{"compound": "M'-type YTaO4", "system": "(010) surface plane, 16.6 Å film", "method": "DFT-PBE", "VBM depth below vacuum [eV]": 7.5}
{"compound": "ordered AlP0.5As0.5", "space_group": "P3m1", "system": "(11-20) surface plane, 3.9 Å film", "method": "HSE06@PBE", "VBM depth below vacuum [eV]": 6.3}